Crystal & Symmetry & System & Theory & Remark & Result \\
\hline
AlBNP & P-6m2 & -0.75% biaxial strain in the (0001) plane & PBE+D3(BJ) & - & strain normal to the (0001) plane 0.192 % \\
Ta6AlGeC4 & P-6m2 & - & GGA-PBEsol & - & calculated band gap 0.0 eV \\
potassium iron hafnium oxide KFeHf2O6 & Amm2 & - & SevenNet-l3i5 (machine-learned potential) & without LO-TO splitting & top optical phonon 798 cm-1 \\
La3Ti2N3O4 & I-4m2 & -3% biaxial strain in the (001) plane & LAK & - & calculated smallest direct gap 1.788 eV \\